First-principles data

* Pd3P (Pnma): PET-MAD-S 1.6 (machine-learned potential) formation energy -0.52 eV per atom
* melonite (nickel ditelluride): DFT-LDA (remark: doubtful: it includes the strain energy of another functional's geometry) formation energy -0.24 eV per atom [experimental value: formation enthalpy -21 kcal/mol (298 K)]